Simulation summary

| compound | symmetry | method | remark | result |
|---|---|---|---|---|
| hexagonal Sc$_3$RhAl$_3$Sn$_2$ | No. 189 | PBEsol | - | formation energy -0.74 eV atom⁻¹ |
| orthorhombic TiVGe | No. 59 | PET-OMAD-S (machine-learned potential) | doubtful: it relaxed to a cell whose proportions differ from the given one's by over 8% | atomic volume 14.6 Å³ per atom |
| orthorhombic Sr$_2$MnO$_3$ | No. 71 | optPBE-vdW | - | DOS within ~0.2 eV of E$_F$ 0.166 states/eV per atom; spin polarisation in the vicinity of the Fermi level -18.45 %; maximum site-projected spin moment 3.212 μ_B |
| tetragonal Hf$_3$Zn | No. 123 | PBEsol | - | lowest Γ-point phonon frequency excluding acoustic modes (imaginary reported as negative) 85.54 cm^-1; basal-plane resistivity due to electron-phonon scattering at 300 K 30.74 uOhm cm; c-axis resistivity due to electron-phonon scattering at 300 K 80.67 uOhm cm; λ$_e$-ph 0.621; 300 K electron mean free path 2.900 nm |